First-principles data

* rubidium potassium platinum oxide RbKPt₂O₄ (Amm2), (010) face, 9.5 Å thin film: DFT (r2SCAN) (remark: doubtful) work function 3.6 eV
* intermetallic Zr₅TiZn₆ (Cmmm): DFT-PBEsol ΘD (elastic) 339.9 K
* MgSb₂F₈ (C2/m), sheet, thickness 1 layer: HSE06+D3 calculated bandgap 6.6 eV
* Ga₂AsSb (Pmn2₁), point defect Al_Ga (next to 1 As and 3 Sb), sublattice concentration 1/16: hybrid DFT (HSE06) calculated largest gap near EF 0.723 eV, calculated HOMO-LUMO gap 0.723 eV; vs measured: undoped GaAs0.5Sb0.5 (alloy, F-43m): band gap 0.81 eV
* intermetallic Sr₂Pt₃PdAl₄ (P-4m2), neutral point defect Al_Pt (4-fold site), simulation box of 30 atoms: HSEsol average DOS within approximately ±0.4 eV of the Fermi level 0.407 states/eV per atom
* intermetallic YNi₂Al₃ (P6/mmm), neutral point defect V_Y (18-fold site), simulation box of 36 atoms: DFT (r2SCAN) mean radial displacement of the defect's first coordination shell (positive outward) -0.003 Å, maximum host-atom displacement 0.048 Å
* TaTe₂Br₂ (C2/m): hybrid DFT (HSE06) average DOS within approximately ±0.2 eV of the Fermi level 0.296 states/eV per atom
* intermetallic FeCo₈ (I4/mmm): hybrid DFT (HSE06) calculated bandgap 0.0 eV
* intermetallic MgGa₈ (I4/mmm): HISS average DOS within approximately ±0.4 eV of the Fermi level 0.335 states/eV per atom
* MnPtSe4 (C2/m), sheet, 2 layers: DFT (LDA) (remark: not the ground state) net magnetic moment μ 0.5 μB per atom
* 4H-SnS₂ (P6₃mc), point defect Be_Sn, sublattice concentration 1/8: DFT (LDA) (remark: doubtful: it includes the strain energy of another functional's geometry) substitution energy 0.4 eV
* intermetallic Sc₄PdIn₃(110) surface (P4/mmm), 11.6 Å thin film: DFT-PBEsol work function 3.8 eV
* W2OF8 (C2/m), Nb substituting for W, 1 in 6: rVV10 average DOS within approximately ±0.4 eV of the Fermi level 0.513 states/eV per atom
* intermetallic Co₃ZnGa₂ (P4/mmm), point defect Al_Co (next to 8 Ga), sublattice concentration 1/12: DFT (r2SCAN) (remark: doubtful) average DOS within approximately ±0.4 eV of the Fermi level 0.429 states/eV per atom, spin polarization near EF 14.71 %, total spin magnetic moment of the cell 0.648 μ_B, largest atomic spin magnetic moment 0.988 μ_B
* intermetallic TaCuAl₆ (P4/mmm), neutral point defect Al_Ta, simulation box of 32 atoms: DFT (LDA) average DOS within approximately ±0.4 eV of the Fermi level 0.445 states/eV per atom
* Ge₅S₂Se₂Te (Cm): MACE-MPA-0 (machine-learned potential) (remark: doubtful: it relaxed to a cell whose proportions differ from the given one's by over 8%) average volume per atom 24 Å³ per atom